First-principles data

PET-OMAD-S (machine-learned potential) gives rhombohedral Ga₅Al₂P₃Sb₄ (R3m) a lowest Γ-point phonon frequency excluding acoustic modes (imaginary reported as negative) of 28.06 cm⁻¹.
PBEsol gives tetragonal Ti₂MoAu (P4/mmm) a C13 of 125.2 GPa, a C33 of 256.4 GPa, a C44 of 34.94 GPa, an unscreened plasma energy averaged over polarisation directions of 4.398 eV, an ab-plane unscreened plasma frequency of 4.476 eV and a c-axis Drude plasma frequency of 4.238 eV.